compound	space group	functional	shear modulus (isotropic average) [GPa]	Young's modulus (isotropic average) [GPa]	polycrystalline Poisson's ratio ν	elastic modulus C11 [GPa]	elastic modulus C12 [GPa]	elastic modulus C13 [GPa]
NaOsO3	Pnma	PBE0	105	261	0.246	305	77.4	147